{"formula": "hexagonal Mg2RhSn", "sg": "#194", "case": "Ni_Rh center, on 1 of 8 sublattice sites", "xc": "GGA-PBEsol", "D(E) averaged from about 0.4 eV below to about 0.4 eV above EF [states/eV per atom]": 0.352}
{"formula": "monoclinic MnFe3Al2B4", "sg": "#8", "xc": "GGA-PBEsol", "average distance between Mn and its 6 nearest neighbours [angstrom]": 2.120, "average distance between Fe and its 6 nearest neighbours [angstrom]": 2.134}